DFT results

DFT (PBEsol) predicts that a Pb_Al center in Ti₅Al₂C₃ MAX phase (16.7% Pb substitution) has a N(E) within ~0.4 eV of E_F of 0.340 states/eV per atom. DFT-LDA gives the titanium zirconium nitride TiZrN₂ (P4/mmm, #123) a N(E) within ~0.4 eV of E_F of 0.425 states/eV per atom.